Simulation summary

film of CaSe (100) (Fm-3m) on Y2O3 (110) (Ia-3)
functional: r2SCAN+rVV10
work of separation W_sep: 0.796 J/m²
minimum atom–atom distance between film and substrate: 2.28 Å
interface dipole: 1.56 eV

film of Ni3C (10-14) (R-3c) on ZnS (110) (F-43m)
functional: r2SCAN+rVV10
remark: this method failed a lab check: work of separation
work of separation W_sep: 1.94 J/m²

film of Ta (110) (Im-3m) on ZrN (100) (Fm-3m), coincidence cell 2
functional: r2SCAN+rVV10
work of separation W_sep: 3.21 J/m²
minimum atom–atom distance between film and substrate: 2.25 Å
contact potential difference: 2.85 eV

film of LuMg (110) (Pm-3m) on SrBi2O4 (100) (C2/m)
functional: r2SCAN+rVV10
remark: this method failed a lab check: work of separation
work of separation W_sep: 0.823 J/m²

Fm-3m Li2O(111) on Fm-3m CaF2(111)
functional: r2SCAN+rVV10
work of separation W_sep: 0.312 J/m²
minimum atom–atom distance between film and substrate: 2.10 Å
interface dipole: 0.0130 eV

film of ScS (100) (Fm-3m) on TmIn3 (100) (Pm-3m)
functional: r2SCAN+rVV10
work of separation W_sep: 1.10 J/m²
minimum atom–atom distance between film and substrate: 3.06 Å
contact potential difference: -1.53 eV

Fm-3m Ag(110) on P6/mmm VB2(10-11)
functional: r2SCAN+rVV10
work of separation W_sep: 1.96 J/m²
minimum atom–atom distance between film and substrate: 2.20 Å
contact potential difference: -0.505 eV

film of SrTiO3 (100) (Pm-3m) on CaO (100) (Fm-3m)
functional: r2SCAN+rVV10
work of separation W_sep: 1.04 J/m²
minimum atom–atom distance between film and substrate: 1.96 Å
interface dipole: 2.17 eV

film of TiN (100) (Fm-3m) on Ni3Sn4 (001) (C2/m), coincidence cell 2
functional: r2SCAN+rVV10
work of separation W_sep: 1.56 J/m²
minimum atom–atom distance between film and substrate: 1.99 Å
contact potential difference: -1.69 eV

film of Mo2N (001) (I4_1/amd) on MgO (100) (Fm-3m), coincidence cell 2
functional: r2SCAN+rVV10
remark: this method failed a lab check: work of separation
work of separation W_sep: 0.728 J/m²

film of Ga2O3 (0001) (R-3c) on Ga4GeO8 (20-1) (C2/m)
functional: r2SCAN+rVV10
work of separation W_sep: 0.421 J/m²
minimum atom–atom distance between film and substrate: 1.99 Å
interface dipole: 0.967 eV

film of YSe (100) (Fm-3m) on Cu3Ge (001) (Pmmn)
functional: r2SCAN+rVV10
work of separation W_sep: 1.75 J/m²
minimum atom–atom distance between film and substrate: 2.87 Å
contact potential difference: -1.98 eV

film of MnS (100) (Fm-3m) on GeAsSe (001) (Pnna)
functional: r2SCAN+rVV10
work of separation W_sep: 0.502 J/m²
minimum atom–atom distance between film and substrate: 2.90 Å
interface dipole: 0.380 eV

film of SnO2 (110) (P4_2/mnm) on AlInP2 (100) (P-4m2) [zincblende (110)], coincidence cell 3
functional: r2SCAN+rVV10
work of separation W_sep: 1.83 J/m²
minimum atom–atom distance between film and substrate: 1.67 Å
interface dipole: 0.810 eV

film of InAs (110) (F-43m) on Ba2CaWO6 (112) (I4/m)
functional: r2SCAN+rVV10
work of separation W_sep: 0.836 J/m²
minimum atom–atom distance between film and substrate: 2.11 Å
interface dipole: 0.895 eV

film of Al (110) (Fm-3m) on CdF2 (110) (Fm-3m), coincidence cell 3
functional: r2SCAN+rVV10
remark: this method failed a lab check: work of separation
work of separation W_sep: 1.62 J/m²